{"formula": "F solute atom at the [1-10]-axis Σ11 symmetric tilt CSL boundary on the (113) plane of fcc Al", "case": "one solute per 0.93 nm² of boundary area", "xc": "r2SCAN meta-GGA", "remark": "not checked against measurements", "free-surface segregation energy from its most stable form, off the lattice sites beside an empty Al site, in bulk Al (negative if bound) (solute left where the cleavage finds it) [eV]": -1.59}